Computed values

Calculations on a (311) slab of CuIn2Se4 (Fd-3m, No. 227) with r2SCAN+rVV10 yield a work function φ of 5.47 eV.
With r2SCAN meta-GGA, we obtain for a (011) slab of Ni2Tb2Zn (Immm, No. 71) (spin-restricted) a work function φ of 2.92 eV.
With r2SCAN meta-GGA, we obtain for the (211) surface of Nb6FeAl (Pm-3) a work function φ of 3.92 eV.
Calculations on a (001) slab of In3N2Sc7 (I4/mmm, No. 139) with r2SCAN meta-GGA yield a work function φ of 3.62 eV.
Calculations on a (112) slab of GaNi6Si (P4/mmm, No. 123) with r2SCAN meta-GGA yield a work function φ of 4.86 eV.
With r2SCAN+rVV10, we obtain for a (011) slab of Ba2KO (Cmme, No. 67) a work function φ of 2.45 eV.
With r2SCAN+rVV10, we obtain for a (331) slab of GaPt2Zn (Fm-3m, No. 225) a work function φ of 4.84 eV.
Calculations on the (110) surface of ZrMnSi2 (Immm) with r2SCAN meta-GGA yield a work function φ of 4.26 eV.
With r2SCAN meta-GGA, we obtain for the (101) surface of Zr4Cu3 (I4/mmm) a work function φ of 3.89 eV.
Calculations on a (10-10) slab of AlNiTh (P-62m, No. 189) (spin-restricted) with r2SCAN meta-GGA yield a work function φ of 2.90 eV.
With r2SCAN meta-GGA, we obtain for the (105) surface of SrMgBi2 (I4/mmm) a work function φ of 3.51 eV.
With r2SCAN meta-GGA, we obtain for a (001) slab of BaIn3RhSn (Pmma, No. 51) a work function φ of 2.74 eV.
With r2SCAN meta-GGA, we obtain for a (100) slab of Cd5RhTb6 (Immm, No. 71) a work function φ of 3.56 eV.
Calculations on a (411) slab of Os3Si7 (Im-3m, No. 229) with r2SCAN meta-GGA yield a work function φ of 4.38 eV.
With r2SCAN+rVV10, we obtain for a (10-17) slab of N2SmTh (R-3m, No. 166) a work function φ of 2.52 eV.
With r2SCAN meta-GGA, we obtain for a (21-30) slab of Co3Nb2V (P63/mmc, No. 194) a work function φ of 4.23 eV.
Calculations on a (130) slab of F5Sr2 (Ibam, No. 72) with r2SCAN meta-GGA yield a work function φ of 6.86 eV.
With r2SCAN meta-GGA, we obtain for a (20-1) slab of GePY2 (C2/m, No. 12) a work function φ of 3.14 eV.
With r2SCAN meta-GGA, we obtain for a (041) slab of NTi2Zr (Cmmm, No. 65) a work function φ of 2.85 eV.
With r2SCAN meta-GGA, we obtain for the (10-12) surface of Ti10Si3As3 (P-62m) a work function φ of 4.12 eV.
Calculations on a (100) slab of Ag3LiMg (P21/m, No. 11) with r2SCAN meta-GGA yield a work function φ of 3.65 eV.
Calculations on the (110) surface of ScAsS (P4/nmm) with r2SCAN+rVV10 yield a work function φ of 4.51 eV.
Calculations on the (201) surface of CaPtAl (Pnma) with r2SCAN meta-GGA yield a work function φ of 3.35 eV.
Calculations on a (100) slab of AlMg2Pd5 (Pbam, No. 55) with r2SCAN meta-GGA yield a work function φ of 4.09 eV.
Calculations on a (001) slab of LiNb8O10 (I41/amd, No. 141) with r2SCAN meta-GGA yield a work function φ of 3.43 eV.
Calculations on the (100) surface of Ca3Cu4Zn4 (Immm) with r2SCAN meta-GGA yield a work function φ of 3.70 eV.
With r2SCAN meta-GGA, we obtain for a (010) slab of B2Fe5Y (Immm, No. 71) a work function φ of 3.55 eV.
Calculations on the (010) surface of Ca7Bi3O2 (Cmmm) with r2SCAN+rVV10 yield a work function φ of 2.22 eV.
Calculations on the (10-13) surface of LaCuSi (P63/mmc) with r2SCAN meta-GGA yield a work function φ of 3.01 eV.
Calculations on a (103) slab of AlHf4Os5 (P4/mmm, No. 123) with r2SCAN meta-GGA yield a work function φ of 4.27 eV.
Calculations on a (11-20) slab of BaS3Ta (P63/mmc, No. 194) with r2SCAN meta-GGA yield a work function φ of 3.84 eV.
With r2SCAN+rVV10, we obtain for a (100) slab of InLaO (P4/nmm, No. 129) a work function φ of 2.44 eV.